Simulation summary

Crystal; System; Theory; Remark; TS energy vs. gas-phase reactant [eV]; Transition-state destabilization relative to the clean surface, both energies referenced to the gas (positive = less stable) [eV]
reaction Ru(cod)(CO)3* → Ru(CO)3* + cod* on Ru(0001) precovered with 1.3 cod per nm²; 1.59 nm² cell, cod: 1,5-cyclooctadiene; optB88-vdW//rev-vdW-DF2; "the same calculation in rev-vdW-DF2 missed its lab check on clean surfaces' barriers; only an estimate, as no saddle converged"; -1.19; 0.53